Calculated properties

We ran r2SCAN on MgCdMn4Te6 (P3m1) (on the lattice of MgCdZn4Te6) and found that its wavenumber of the lowest-lying optical phonon at the Brillouin zone centre (negative if imaginary) is 16.59 cm⁻¹.
When Li2Ga2Se3Te (C2) (+2% biaxial strain in the (010) plane, other dimensions held) is calculated with PBEsol, the wavenumber of the lowest-lying optical phonon at the Brillouin zone centre (negative if imaginary) is 61.44 cm⁻¹, the mean high-frequency relative permittivity is 6.460 and the n_∞ (orientational average) is 2.542.
We ran PET-MAD-S 1.6 (machine-learned potential) on Sr2CuZn (Amm2) and found that its wavenumber of the lowest-lying optical phonon at the Brillouin zone centre (negative if imaginary) is 87.70 cm⁻¹.
When B2 NiMn (Pm-3m) (+1.5% uniaxial strain along [001]) is calculated with PBEsol, the wavenumber of the lowest-lying optical phonon at the Brillouin zone centre (negative if imaginary) is 256.6 cm⁻¹.
When fergusonite LuNbO4 (+1.6% uniaxial strain along [100]) is calculated with PBEsol, the wavenumber of the lowest-lying optical phonon at the Brillouin zone centre (negative if imaginary) is 109.6 cm⁻¹, the mean high-frequency relative permittivity is 5.054 and the n_∞ (orientational average) is 2.248.
We ran r2SCAN on CdZn5Te6 (P3m1) (on the lattice of MgZn5Te6) and found that its wavenumber of the lowest-lying optical phonon at the Brillouin zone centre (negative if imaginary) is 23.37 cm⁻¹, its mean high-frequency relative permittivity is 7.761 and its n_∞ (orientational average) is 2.786.
When Li5NBr2 (Immm) (+3.38% shear strain between [010] and [100]) is calculated with r2SCAN, the wavenumber of the lowest-lying optical phonon at the Brillouin zone centre (negative if imaginary) is 78.87 cm⁻¹.
We ran PBEsol on Ba2YAg5S6 (C2/m) (-0.5% biaxial strain in the (010) plane) and found that its wavenumber of the lowest-lying optical phonon at the Brillouin zone centre (negative if imaginary) is 36.08 cm⁻¹, its mean high-frequency relative permittivity is 7.780 and its n_∞ (orientational average) is 2.789.
We ran PET-OMAD-S+D3(BJ) (machine-learned potential) on WAlO4 (C2/m) (-1% biaxial strain in the (001) plane) and found that its wavenumber of the lowest-lying optical phonon at the Brillouin zone centre (negative if imaginary) is 163.8 cm⁻¹.
When Ca3S2Te (P-3m1) is calculated with PBEsol, the wavenumber of the lowest-lying optical phonon at the Brillouin zone centre (negative if imaginary) is 95.97 cm⁻¹, the mean high-frequency relative permittivity is 6.043 and the n_∞ (orientational average) is 2.458.
When Pt4Pd6LiAg (I4/mmm) is calculated with MACE-MPA-0 (machine-learned potential), the wavenumber of the lowest-lying optical phonon at the Brillouin zone centre (negative if imaginary) is 51.52 cm⁻¹.
We ran HSE06 on TiNi5Sb (P4/mmm) and found that its wavenumber of the lowest-lying optical phonon at the Brillouin zone centre (negative if imaginary) is 123.8 cm⁻¹.
We ran MACE-MPA-0 (machine-learned potential) on ScAlWO6 (P-31c) and found that its wavenumber of the lowest-lying optical phonon at the Brillouin zone centre (negative if imaginary) is 98.77 cm⁻¹.
We ran HSE06 on TiAs2 (P6_422) and found that its wavenumber of the lowest-lying optical phonon at the Brillouin zone centre (negative if imaginary) is -25.97 cm⁻¹.
We ran PET-OMat-S (machine-learned potential) on CuGe2Te3 (Imm2) and found that its wavenumber of the lowest-lying optical phonon at the Brillouin zone centre (negative if imaginary) is 62.61 cm⁻¹.
When CdZn4Se3Te2 (R3m) is calculated with PET-MAD-S 1.6 (machine-learned potential), the wavenumber of the lowest-lying optical phonon at the Brillouin zone centre (negative if imaginary) is 26.26 cm⁻¹.
We ran PBEsol on Ga3SeP2 (Immm) and found that its wavenumber of the lowest-lying optical phonon at the Brillouin zone centre (negative if imaginary) is 64.75 cm⁻¹.
When orthorhombic ZrMo2O8 (+2% uniaxial strain along [001], other dimensions held) is calculated with PBEsol, the wavenumber of the lowest-lying optical phonon at the Brillouin zone centre (negative if imaginary) is 34.95 cm⁻¹, the mean high-frequency relative permittivity is 3.698 and the n_∞ (orientational average) is 1.923.
We ran r2SCAN on SrVF6 (R-3m) (+1% biaxial strain in the (11-20) plane) and found that its wavenumber of the lowest-lying optical phonon at the Brillouin zone centre (negative if imaginary) is -209.4 cm⁻¹.
We ran rVV10 on SiSbSe3 (R-3) and found that its wavenumber of the lowest-lying optical phonon at the Brillouin zone centre (negative if imaginary) is 35.81 cm⁻¹.
We ran HSE06 on SrRhNiGa2 (I-4m2) and found that its wavenumber of the lowest-lying optical phonon at the Brillouin zone centre (negative if imaginary) is 114.7 cm⁻¹.
We ran HSEsol on Sc3ZnAl2 (P4/mmm) (+3% biaxial strain in the (110) plane, other dimensions held) and found that its wavenumber of the lowest-lying optical phonon at the Brillouin zone centre (negative if imaginary) is 111.7 cm⁻¹.
When Rb5H4Cl (Immm) is calculated with PBEsol, the wavenumber of the lowest-lying optical phonon at the Brillouin zone centre (negative if imaginary) is 29.34 cm⁻¹, the mean high-frequency relative permittivity is 2.786 and the n_∞ (orientational average) is 1.669.
We ran MACE-MPA-0 (machine-learned potential) on TaTi2SiC4 (P3m1) and found that its wavenumber of the lowest-lying optical phonon at the Brillouin zone centre (negative if imaginary) is 74.41 cm⁻¹.
When SrCaAuCu (Amm2) is calculated with PET-OMAD-S (machine-learned potential), the wavenumber of the lowest-lying optical phonon at the Brillouin zone centre (negative if imaginary) is 89.38 cm⁻¹.
When BiSbO3 (Pna2_1) (-3% uniaxial strain along [100]) is calculated with r2SCAN, the wavenumber of the lowest-lying optical phonon at the Brillouin zone centre (negative if imaginary) is 33.18 cm⁻¹, the mean high-frequency relative permittivity is 4.948 and the n_∞ (orientational average) is 2.224.
When Ca2CdSeO6 (R3) (on the lattice of Ca2CdTeO6) is calculated with PBEsol, the wavenumber of the lowest-lying optical phonon at the Brillouin zone centre (negative if imaginary) is 88.60 cm⁻¹, the mean high-frequency relative permittivity is 4.828 and the n_∞ (orientational average) is 2.197.
When MgHf3N4 (Pm-3m) is calculated with PBEsol, the wavenumber of the lowest-lying optical phonon at the Brillouin zone centre (negative if imaginary) is 139.7 cm⁻¹.
We ran PBEsol on MoNi2 (Fd-3m) (on the lattice of NbNi2) and found that its wavenumber of the lowest-lying optical phonon at the Brillouin zone centre (negative if imaginary) is 97.11 cm⁻¹.
We ran HSE06 on Cs2Na2HgAs2 (R-3m) and found that its wavenumber of the lowest-lying optical phonon at the Brillouin zone centre (negative if imaginary) is 26.73 cm⁻¹.
We ran PBEsol on NbMo3 (Fm-3m) and found that its wavenumber of the lowest-lying optical phonon at the Brillouin zone centre (negative if imaginary) is 218.2 cm⁻¹.
We ran HSE12s on Al4SbBi3 (P-43m) and found that its wavenumber of the lowest-lying optical phonon at the Brillouin zone centre (negative if imaginary) is 49.26 cm⁻¹.